DFT results

a-InGaZnO$_4$ at a low density of 4.75 g/cm³, Zn atom (bonded to 4 O; 3.24 Å from the defect) at interstitial H (charge -1; as H on metal; nearest metals In at 1.7 Å, Zn at 3.2 Å, Ga at 3.4 Å, Ga at 3.7 Å and Zn at 3.8 Å) by r2SCAN meta-GGA (remark: not checked against measurements; a learned potential made the glass; usually not the lowest form at this charge; without the cell's charged background, about 0.2 eV higher per unit of positive charge; with the core hole its sign may differ) -> initial-state ΔBE(Zn 1s) vs. the Zn mean in the defect-free film -0.10 eV, initial-state contribution to the Zn 1s binding energy shift, referenced to the same atom with no defect present 0.08 eV
amorphous In-Zn oxide (In:Zn = 1:3), Zn atom (bonded to 4 O; 3.29 Å from the defect) at an O vacancy (charge +2; the missing O was bonded to 4 Zn; nearest metals Zn at 2.4 Å, Zn at 2.5 Å, Zn at 2.6 Å, Zn at 2.6 Å and Zn at 3.3 Å) by r2SCAN meta-GGA (remark: not checked against measurements; a learned potential made the glass; includes a lasting rearrangement of the glass; without the cell's charged background, about 0.2 eV higher per unit of positive charge; with the core hole its sign may differ) -> initial-state ΔBE(Zn 1s) vs. the Zn mean in the defect-free film -0.38 eV, initial-state contribution to the Zn 1s binding energy shift, referenced to the same atom with no defect present -0.07 eV